Calculated properties

| Compound | Space group | Case | Functional | Remark | Result |
|---|---|---|---|---|---|
| KMgPO4 (potassium magnesium phosphate) | P2_1/c, No. 14 | - | SG4 | - | electron band mass 0.52 m0 |
| V5W3Pd4 | I4mm | I4mm order with 33% unlike pairs | AM05 | doubtful: it includes the strain energy of another functional's geometry | formation energy from the elements -0.1 eV per atom |